Simulation summary

| Compound | Space group | Case | Functional | Volume [Å³ per atom] |
|---|---|---|---|---|
| Ag₂H₂PCl | Amm2 | at 6 GPa | PBE+D3(BJ) | 13.0 |